First-principles data

Compound & Symmetry & Case & Method & Result \\
\hline
trigonal Hf$_{2}$ZrSe$_{4}$Te$_{2}$ & P3m1 & +2% biaxial strain in the (0001) plane & optB88-vdW & density of states within about 0.2 eV of the Fermi energy 0.198 states/eV per atom \\
orthorhombic TiNbSi$_{2}$ & Immm & - & DFT-r2SCAN & density of states within about 0.2 eV of the Fermi energy 0.437 states/eV per atom; average v$_{F}$ 5.667 10⁵ m/s \\
HgBiAlTe4 & I-4 & on the lattice of HgInAlTe4 & DFT-PBEsol & density of states within about 0.2 eV of the Fermi energy 0.111 states/eV per atom \\
orthorhombic Co$_{2}$NiSi$_{6}$ & Immm & - & DFT-PBEsol & density of states within about 0.2 eV of the Fermi energy 0.233 states/eV per atom \\
hexagonal ordered BaHfSe$_{1.5}$Te$_{1.5}$ & P$\bar{6}$m2 & at 3 GPa & MS2 & density of states within about 0.2 eV of the Fermi energy 0.286 states/eV per atom \\
rhombohedral CdCrS$_{2}$ & R3m & - & DFT-PBEsol & density of states within about 0.2 eV of the Fermi energy 0.520 states/eV per atom; average v$_{F}$ 2.768 10⁵ m/s; near-E$_{F}$ spin polarization 100 %; maximum site-projected spin moment 3.511 μ_B \\
hexagonal niobium(IV) carbide & P$\bar{6}$m2 & - & DFT-PBEsol & density of states within about 0.2 eV of the Fermi energy 0.834 states/eV per atom; average v$_{F}$ 3.600 10⁵ m/s \\
tetragonal TiNbCu$_{4}$Al$_{2}$ & P4/mmm & - & DFT-PBE & density of states within about 0.2 eV of the Fermi energy 0.505 states/eV per atom \\
rhombohedral ordered Zr$_{0.25}$Ti$_{0.75}$N & R$\bar{3}$m & +1.6% biaxial strain in the (0001) plane & DFT-PBEsol & density of states within about 0.2 eV of the Fermi energy 0.403 states/eV per atom; strain energy E$_{s}$ 7.684 meV per atom; mean in-plane stress σ$_{∥}$ (positive = tensile) 7.800 GPa \\
tetragonal AlZrCN & P4/mmm & - & DFT (LDA) & density of states within about 0.2 eV of the Fermi energy 0.248 states/eV per atom \\
δ′-dititanium nitride & I4$_{1}$/amd & -1% biaxial strain in the (100) plane & DFT-PBE & density of states within about 0.2 eV of the Fermi energy 0.437 states/eV per atom; strain energy E$_{s}$ 2.958 meV per atom; mean in-plane stress σ$_{∥}$ (positive = tensile) -3.676 GPa \\
trigonal HfCoNiSi$_{6}$ & P3m1 & at 2.5 GPa & DFT-PBE & density of states within about 0.2 eV of the Fermi energy 0.214 states/eV per atom \\